Calculated properties

r2SCAN+rVV10 with HSE06 band edges gives Ge_S in stibnite Sb2S3 (Pnma) (Wyckoff 4c, CN = 3 (Sb), d_avg = 2.75 Å, growth conditions minimizing the formation energy, with μ_Ge − μ_Ge(element) = -0.14 eV and μ_S − μ_S(element) = -0.53 eV) (remark: not checked against measurements) an energy of formation for net charge -2 with the electron chemical potential at the VBM of 3.81 eV and a formation energy for EF in the middle of the band gap of 1.26 eV.

LAK on r2SCAN geometries predicts that F-43m GaSb containing 2.7×10²⁰ cm⁻³ of Te_Sb defects (1.56% of Sb sites) (ordered neutral dopants, r2SCAN+rVV10 lattice parameters of the pristine host, spin-orbit coupling neglected) (remark: not checked against measurements) has a dopant-induced VB edge shift (host-core reference) of -0.032 eV, a valence-band-edge spectral weight after doping of 99 %, a tellurium character of the valence band edge of 0.7 %, a change in CBM energy due to doping, with the host atom cores as reference of -0.077 eV, a fraction of spectral weight preserved at the conduction band edge of 76 % and an atom-projected weight of Te at the conduction band edge EC of 2.7 %.

LAK on r2SCAN geometries gives an In atom (bonded to 6 O; 3.69 Å from the defect) at interstitial H (charge -1; as H on metal; nearest metals In at 1.9 Å, In at 2.8 Å, In at 2.8 Å, In at 3.1 Å and In at 3.5 Å) in amorphous In2O3 (remark: such values missed their lab check, which had only other elements; a learned potential made the glass; usually not the lowest form at this charge; the sign means little, as η is near 1) a ¹¹⁵In C_Q of 72 MHz.

HSE06 predicts that a Ge dangling bond backed by two Si and one Ge near the interface of SiO2 on relaxed Si0.75Ge0.25(001) (1.4 Å into the Si0.75Ge0.25 from interface 1, total charge 0, reaction: Ge• + H2O → Ge-OH + H) (remark: one path at one site in one model; the bonds that change differ from those named; the released atom ends up bonded, not free; more than one step, with one saddle converged; the products have a lower arrangement; not checked against measurements) has a back-reaction barrier, Eb,rev of 0.93 eV.

rev-vdW-DF2 gives C2H4 on θ-TaN(0001) carrying a complete NH overlayer in the lattice sites of the next N layer (molecular adsorption, coverage 1.12 nm⁻²) (remark: not checked against measurements; an idealized termination) an adsorption energy (negative if bound) of -0.19 eV.

r2SCAN+rVV10 predicts that GaN, layered hexagonal, buckling suppressed by constraint, cation-site dopants Be (25%) and Hf (25%) (zero stress, one Ga24Be12Hf12N48 special quasirandom structure (SQS)) has a N effective coordination number of 3.3 and a mean bond length around N of 1.906 Å.

transition-state theory with Eckart tunneling on ωB97M-V//ωB97X-D3(BJ) predicts that the gas-phase ligand-exchange reaction BBr3 + SiH(CH3)3 → BHBr2 + SiBr(CH3)3 (remark: not checked against measurements) has a log10(k∞/k_coll) at 100 °C of -11.1, a log10(k∞/k_coll) at 200 °C of -9.9, a log10(k∞/k_coll) at 300 °C of -9.1 and a log10(k∞/k_coll) at 400 °C of -8.5.

HSE06 predicts that Mo_Zn in wurtzite ZnO (P63mc) (total magnetization (μB): 0 for q = +4, 1 for q = +3) (remark: an unsure charge correction; such barriers missed their lab check, and real ones can be far lower) has an activation barrier for capture of an electron at charge +4, Marcus model of 0.24 eV, a classical thermal barrier for hole capture from the 1D configuration-coordinate model, starting charge state +3 of 0.10 eV and a Marcus activation energy for hole capture by the defect in charge state +3 of 0.10 eV.

DD-PBE0 + transition-state theory with r2SCAN prefactors gives oxygen vacancy (V_O) in low-density amorphous InGaZnO4 (ρ = 4.75 g/cm³) (model 2 (168 atoms/cell)) (remark: a learned potential made the glass; not checked against measurements) a lg(D0 / cm² s⁻¹), charge state +2, Arrhenius fit over 100–400 °C of 0.1.

r2SCAN with semicore states predicts that an O atom (bonded to 4 In at 2.10 to 2.37 Å) in amorphous In-Ga oxide (In:Ga = 3:1) (defect-free, quenched sample 5) (remark: such values missed their lab check; a learned potential made the glass) has a ¹⁷O NMR quadrupolar coupling parameter C_Q of 2.60 MHz.

ωB97X-D3(BJ) gives the gas-phase ligand-exchange reaction NbH2F3 + SiH4 → NbH3F2 + SiH3F an entropy of activation at 298 K and 1 bar (singlet pathway, from separated reactants) of -143.1 J/(mol K) and a ΔZPE‡ (singlet, relative to separated reactants) of 8.5 kJ/mol.

r2SCAN on HSE06 geometries gives Cl on O's site next to Mg on Al's site in alpha-Al2O3 (R-3c) (charge +1, spin 1/2, about C1 symmetry, nucleus: O with 4 Al at 1.89 to 2.08 Å, 2.37 Å from the atom with the most spin) (remark: this charge is never the stable one; in a test radical the isotropic part was over 25% off the all-electron value) a ¹⁷O A_iso of -43.4 MHz and an anisotropic part b of the ¹⁷O hyperfine interaction (A∥ = a_iso + 2b) of -43.1 MHz.

r2SCAN predicts that interstitial Au in Al7BN8 (Cm) (an ordered alloy) (remark: the spin is unsure; a lower state may be missing) has a no. of unpaired e⁻ (charge +2) of 1, a no. of unpaired e⁻ (charge +1) of 0.0, a no. of unpaired e⁻ (charge -1) of 0.0, a no. of unpaired e⁻ (charge -2) of 1, a no. of unpaired e⁻ (charge -3) of 0.0 and an Au local moment for q = +2 (PAW sphere) of 0.23 Bohr magnetons.

binary-encounter-Bethe (BEB) theory on G0W0 levels//ωB97X-D3(BJ) predicts that gaseous NbCl5(SMe2) (name: pentachloro(dimethyl sulfide)niobium) (remark: not checked against measurements) has a total cross section for ionization by electron impact at 12 eV of 0.932 Å², a total cross section for ionization by electron impact at 15 eV of 5.08 Å², a total cross section for ionization by electron impact at 20 eV of 13.0 Å², a total cross section for ionization by electron impact at 30 eV of 23.4 Å², a total cross section for ionization by electron impact at 50 eV of 31.2 Å² and a total cross section for ionization by electron impact at 70 eV of 32.3 Å².

r2SCAN on HSE06 geometries gives Sn on Hf's site next to Y on Hf's site in monoclinic HfO2 (P21/c) (charge 0, spin 1/2, about C1 symmetry, nucleus: Sn with 6 O at 2.00 to 2.13 Å, part of the defect, 2.71 Å from the atom with the most spin) (remark: the isotropic part lacks core polarization) an isotropic ¹¹⁹Sn hyperfine coupling constant A_iso of 83.7 MHz and an axial component b of the tin-119 hyperfine tensor (A∥ = A_iso + 2b) of 4.67 MHz.

HSE06 gives C on Si's site with added F near the interface of SiO2 on the polar faces of 4H-SiC (0.8 Å into the 4H-SiC from interface 1, the Si face, (0001), of 4H-SiC against SiO2) (remark: one site in one model; includes a wider rearrangement of the stack; its depth differs with its charge; not checked against measurements) an energy released on binding a free F atom, with the defect in charge state +1 both before and after of 6.25 eV.